Simulation summary

| Compound | Symmetry | System | Method | Remark | Defect formation enthalpy ΔH_f [eV] |
|---|---|---|---|---|---|
| Pd2NiTe6 | No. 162 | neutral Te monovacancy, 27-atom cell, from the pure elements | PBEsol | - | 1.61 |
| Hg3Zn3S2Se4 | No. 156 | neutral Hg-on-Zn antisite (site 3 of 3), 48-atom cell, from the pure elements | WC | doubtful: it includes the strain energy of another functional's geometry | 0.61 |
| Mg6ZnAl | No. 156 | neutral Mg-on-Zn antisite, 72-atom cell, from the pure elements | PBEsol | - | 0.22 |
| CdZn3SnO6 | No. 160 | neutral O monovacancy (next to 4 Zn), 33-atom cell, from the pure elements | r²SCAN | - | 2.87 |
| Sc3Pt4In | No. 166 | neutral Sc-on-In antisite, 32-atom cell, from the pure elements | r²SCAN | - | -1.13 |
| Sc4Si3 | No. 220 | neutral Si monovacancy, 28-atom cell, Si-rich | HSE06 | doubtful: it includes the strain energy of another functional's geometry | 2.81 |
| Mg2Ni3As | No. 166 | neutral As-on-Ni antisite, 24-atom cell, from the pure elements | HSE06 | doubtful: it includes the strain energy of another functional's geometry | 0.93 |
| Cs2IrPdO6 | No. 164 | neutral H in an interstitial position, 30-atom cell, from the pure elements | vdW-DF-C09 | not the ground state; doubtful: it includes the strain energy of another functional's geometry | -0.96 |
| VRhSb | F-43m | neutral V vacancy, 24-atom cell, from the pure elements | AM05 | doubtful: it includes the strain energy of another functional's geometry | -0.16 |
| ZrAu6Ag | No. 12 | neutral Zr-on-Ag antisite, 32-atom cell, from the pure elements | HSE06 | doubtful: it includes the strain energy of another functional's geometry | -1.25 |
| Mg5Zn3O8 | No. 156 | neutral O monovacancy (site 1 of 8), 48-atom cell, from the pure elements | PBEsol | - | 4.35 |
| Cd3HgZn4S8 | Pm | neutral Hg-on-Zn antisite (site 3 of 4), 32-atom cell, from the pure elements | HSE06 | doubtful: it includes the strain energy of another functional's geometry | 1.38 |
| Gd2CuS2Te2O14 | No. 2 | neutral O monovacancy (site 1 of 7), 42-atom cell, from the pure elements | r²SCAN | - | 2.63 |
| WPt | No. 38 | neutral W monovacancy (next to 8 Pt and 4 W), 36-atom cell, Pt-rich | HSE06 | doubtful: it includes the strain energy of another functional's geometry | 2.97 |
| barium metavanadate | No. 12 | neutral vanadium monovacancy, 27-atom cell, from the pure elements | r²SCAN | doubtful: it includes the strain energy of another functional's geometry | 11.54 |
| Ga8P3As5 | P2 | neutral P vacancy (site 2 of 2), 32-atom cell, from the pure elements | PET-OMat-S (machine-learned potential) | - | 3.05 |
| Cs2AgPbCl6 | No. 87 | neutral Pb monovacancy, 40-atom cell, from the pure elements | PBEsol | doubtful | 3.40 |
| Zn3Al2O6 | No. 160 | neutral native Al interstitial, 44-atom cell, from the pure elements | BLYP | doubtful: it includes the strain energy of another functional's geometry | 5.67 |
| YGaF6 | No. 225 | neutral Ga monovacancy, 32-atom cell, from the pure elements | PBEsol | - | 15.13 |
| HfTiIr2Co2Zn2 | No. 115 | neutral Ir monovacancy, 32-atom cell, from the pure elements | r2SCAN+rVV10 | - | 2.39 |
| Mg3Y3AuAgCu | No. 143 | neutral B in an interstitial position, 27-atom cell, from the pure elements | r²SCAN | - | 0.84 |
| Hf3Pd4Bi2Sb2 | Fmm2 | neutral Sb vacancy, 33-atom cell, from the pure elements | WC | doubtful: it includes the strain energy of another functional's geometry | 4.35 |
| In3AlSb4 | No. 2 | neutral H in an interstitial position, 32-atom cell, from the pure elements | r2SCAN+SOC | doubtful: it includes the strain energy of another functional's geometry | 0.81 |
| ScPdZn4 | No. 216 | neutral Pd-on-Sc antisite, 24-atom cell, from the pure elements | HSE06 | doubtful: it includes the strain energy of another functional's geometry | -0.72 |